Simulation summary

We ran r²SCAN on Tb5Ni2Bi [I4/mcm] and found that its mass density is 9.34 g/cm^3, its decomposition energy ΔEd (compound minus competing phases) is 21 meV per atom and its total density of states (TDOS) at EF is 0.78 per eV per atom.
When Y7AlCr8Te8O48 [P-1] is calculated with r²SCAN+U, the mass density is 5.49 g/cm^3 and the decomposition energy ΔEd (compound minus competing phases) is 35 meV per atom.
We ran r²SCAN+rVV10 on ZnSiBiSb [R3m] and found that its mass density is 6.11 g/cm^3, its decomposition energy ΔEd (compound minus competing phases) is 245 meV per atom, its atomisation energy per atom is 2.74 eV per atom and its total density of states (TDOS) at EF is 0.29 per eV per atom.
We ran r²SCAN+rVV10 on PtCu2 [I4_1/amd] and found that its mass density is 14.06 g/cm^3, its decomposition energy ΔEd (compound minus competing phases) is 8 meV per atom, its atomisation energy per atom is 4.95 eV per atom and its total density of states (TDOS) at EF is 0.50 per eV per atom.
We ran r²SCAN+rVV10 on LaYO2(O2) [Cm] and found that its mass density is 5.77 g/cm^3, its decomposition energy ΔEd (compound minus competing phases) is 27 meV per atom and its atomisation energy per atom is 6.55 eV per atom.
We ran r²SCAN+rVV10 on InSiTe3 [P-31m] and found that its mass density is 5.58 g/cm^3, its decomposition energy ΔEd (compound minus competing phases) is -40 meV per atom and its atomisation energy per atom is 3.29 eV per atom.
We ran r²SCAN on Ti6SiC4 [Cmcm] and found that its mass density is 4.66 g/cm^3, its decomposition energy ΔEd (compound minus competing phases) is 3 meV per atom, its atomisation energy per atom is 6.70 eV per atom and its total density of states (TDOS) at EF is 0.30 per eV per atom.
When lithium niobite (LiNbO2) is calculated with r²SCAN, the mass density is 5.75 g/cm^3, the decomposition energy ΔEd (compound minus competing phases) is -117 meV per atom and the atomisation energy per atom is 6.02 eV per atom.
When Cs2LiRuI6 [P-3m1] is calculated with r²SCAN+rVV10, the mass density is 5.00 g/cm^3, the decomposition energy ΔEd (compound minus competing phases) is 2 meV per atom and the atomisation energy per atom is 2.91 eV per atom.
We ran r²SCAN on AgV3O8 [P2_1/m] and found that its mass density is 4.32 g/cm^3, its decomposition energy ΔEd (compound minus competing phases) is -10 meV per atom and its atomisation energy per atom is 5.53 eV per atom.
We ran r²SCAN on Ca2Pd6Sb [C2/m] and found that its mass density is 8.14 g/cm^3, its decomposition energy ΔEd (compound minus competing phases) is 31 meV per atom, its atomisation energy per atom is 4.12 eV per atom and its total density of states (TDOS) at EF is 0.45 per eV per atom.
We ran r²SCAN on HfSn3O8 [P2] and found that its mass density is 7.66 g/cm^3, its decomposition energy ΔEd (compound minus competing phases) is 29 meV per atom and its atomisation energy per atom is 5.56 eV per atom.
We ran r²SCAN+rVV10 on CaSnO2 [Pmmn] and found that its mass density is 4.37 g/cm^3, its decomposition energy ΔEd (compound minus competing phases) is 219 meV per atom and its atomisation energy per atom is 5.08 eV per atom.
When FeCo10B3 [Fm-3m] is calculated with r²SCAN, the mass density is 8.13 g/cm^3, the decomposition energy ΔEd (compound minus competing phases) is 71 meV per atom, the atomisation energy per atom is 5.12 eV per atom and the total density of states (TDOS) at EF is 0.95 per eV per atom.
We ran r²SCAN+rVV10 on PaC2 [I4/mmm] and found that its mass density is 10.67 g/cm^3, its decomposition energy ΔEd (compound minus competing phases) is 13 meV per atom, its atomisation energy per atom is 7.82 eV per atom and its total density of states (TDOS) at EF is 0.78 per eV per atom.
When ScMoN2 [R-3m] is calculated with r²SCAN, the mass density is 6.65 g/cm^3, the decomposition energy ΔEd (compound minus competing phases) is 59 meV per atom, the atomisation energy per atom is 6.11 eV per atom and the total density of states (TDOS) at EF is 0.22 per eV per atom.